Compound & Symmetry & Method & Result \\
\hline
SrYPd$_{6}$ & Fm-3m, #225 & r2SCAN & total magnetic moment per atom 0.0 μB/atom \\
NaCuFe2S4 & I-4 & r2SCAN & calculated bandgap 0.5 eV \\